DFT results

With DFT-r2SCAN, we obtain for Ta₂NiB₂ in P4/mbm, #127 a ρ_calc of 13.22 g/cm3, an E_compound − E_competing phases of 76 meV per atom, a cohesive energy of 7.27 eV atom⁻¹ and a total density of states (TDOS) at E_F of 0.46 per eV per atom. As measured, Dy2O3 (Ia-3) has a density of 8.16 g/cm³. Calculations on Dy2O3 in Ia-3 with PBE0 yield a ρ_calc of 8.33 g/cm3 and an E_compound − E_competing phases of -639 meV per atom. Calculations on Li5Fe3As2O10 in P1 with r2SCAN+U yield a ρ_calc of 4.50 g/cm3 and an E_compound − E_competing phases of 148 meV per atom. With r2SCAN+D4, we obtain for TbHg₂ in P6/mmm, #191 a ρ_calc of 13.19 g/cm3, an E_compound − E_competing phases of 9 meV per atom and a total density of states (TDOS) at E_F of 0.52 per eV per atom. With DFT-r2SCAN, we obtain for Ag6In in R-3 a ρ_calc of 10.00 g/cm3, an E_compound − E_competing phases of 50 meV per atom, a cohesive energy of 2.79 eV atom⁻¹ and a total density of states (TDOS) at E_F of 0.29 per eV per atom. With DFT-PBEsol, we obtain for Ca₃Rh₂Bi₃ in Cmcm, #63 a ρ_calc of 7.96 g/cm3 and a total density of states (TDOS) at E_F of 0.51 per eV per atom. With DFT-r2SCAN, we obtain for Au2ZnAl2 in P-3m1 a ρ_calc of 9.87 g/cm3, an E_compound − E_competing phases of 21 meV per atom, a cohesive energy of 3.46 eV atom⁻¹ and a total density of states (TDOS) at E_F of 0.26 per eV per atom. Calculations on AgPtO2 in P2/m with DFT-r2SCAN yield a ρ_calc of 10.24 g/cm3, an E_compound − E_competing phases of 22 meV per atom and a cohesive energy of 4.00 eV atom⁻¹. When Co2NbSn (Fm-3m) is measured, the density is 9.43 g/cm³ (AlCu2Mn type, X-ray density). Calculations on Co2NbSn in Fm-3m with DFT-r2SCAN yield a ρ_calc of 9.36 g/cm3, an E_compound − E_competing phases of 95 meV per atom, a cohesive energy of 4.92 eV atom⁻¹ and a total density of states (TDOS) at E_F of 0.35 per eV per atom. With r2SCAN+U, we obtain for Ni2Mo3O8 in P63mc a ρ_calc of 6.23 g/cm3 and an E_compound − E_competing phases of 127 meV per atom. With r2SCAN+rVV10, we obtain for CaSn₄Te₅ in Immm, #71 a ρ_calc of 6.00 g/cm3, an E_compound − E_competing phases of 19 meV per atom and a cohesive energy of 3.45 eV atom⁻¹. Calculations on Ti8ON3 in P2/m with DFT-r2SCAN yield a ρ_calc of 4.99 g/cm3, an E_compound − E_competing phases of 8 meV per atom, a cohesive energy of 6.14 eV atom⁻¹ and a total density of states (TDOS) at E_F of 0.38 per eV per atom. Experimentally, SrGeO3 (triclinic, P-1) has a density of 4.47 g/cm³ (direct density measurement). With DFT-r2SCAN, we obtain for perovskite SrGeO₃ a ρ_calc of 6.27 g/cm3, an E_compound − E_competing phases of 77 meV per atom and a cohesive energy of 5.25 eV atom⁻¹. With DFT-r2SCAN, we obtain for trirutile-type NiTa₂O₆ a ρ_calc of 8.45 g/cm3, an E_compound − E_competing phases of -32 meV per atom and a cohesive energy of 6.87 eV atom⁻¹. Calculations on Cu₂InAlSe₄ in I4̄, #82 with DFT-r2SCAN yield a ρ_calc of 5.27 g/cm3, an E_compound − E_competing phases of 4 meV per atom and a cohesive energy of 3.64 eV atom⁻¹. Calculations on Fe2Co3 in I4/mmm with DFT-r2SCAN yield a ρ_calc of 8.48 g/cm3, an E_compound − E_competing phases of 0 meV per atom, a cohesive energy of 4.88 eV atom⁻¹ and a total density of states (TDOS) at E_F of 0.42 per eV per atom. Calculations on NbS in P-6m2 with DFT-PBEsol yield a ρ_calc of 6.84 g/cm3, an E_compound − E_competing phases of 24 meV per atom and a total density of states (TDOS) at E_F of 0.62 per eV per atom. Calculations on Ca₂Ni₃O₈ in C2/m, #12 with r2SCAN+U+rVV10 yield a ρ_calc of 4.49 g/cm3 and an E_compound − E_competing phases of 35 meV per atom. With DFT-r2SCAN, we obtain for Ag₂BeSnS₄ in I4̄2m, #121 a ρ_calc of 4.63 g/cm3, an E_compound − E_competing phases of 36 meV per atom and a cohesive energy of 3.57 eV atom⁻¹. With DFT-HSE06, we obtain for BaDy2PdO5 in P4/mbm a ρ_calc of 8.72 g/cm3 and an E_compound − E_competing phases of 25 meV per atom. Calculations on Mg2WN3 in C2/c with DFT-r2SCAN yield a ρ_calc of 6.44 g/cm3, an E_compound − E_competing phases of 137 meV per atom, a cohesive energy of 5.23 eV atom⁻¹ and a total density of states (TDOS) at E_F of 0.07 per eV per atom. With DFT-r2SCAN, we obtain for TlGeF₃ in P1, #1 a ρ_calc of 5.35 g/cm3, an E_compound − E_competing phases of 89 meV per atom and a cohesive energy of 3.85 eV atom⁻¹. Experiment gives MoB2 (R-3m) a density of 7.12 g/cm³ (rhomb). Experiment gives MoB2 (hexagonal, P6/mmm) a cohesive energy of 6.55 eV per atom (atomization energy from thermochemical data at 298 K). With DFT-r2SCAN, we obtain for β-MoB₂ in R3̄m, #166 a ρ_calc of 7.13 g/cm3, an E_compound − E_competing phases of -50 meV per atom, a cohesive energy of 6.43 eV atom⁻¹ and a total density of states (TDOS) at E_F of 0.31 per eV per atom. Experiment gives YVO4 (I41/amd) a density of 4.23 g/cm³ (single crystal, 300 K). With DFT-r2SCAN, we obtain for YVO4 in I41/amd a ρ_calc of 4.24 g/cm3, an E_compound − E_competing phases of -203 meV per atom and a cohesive energy of 6.64 eV atom⁻¹.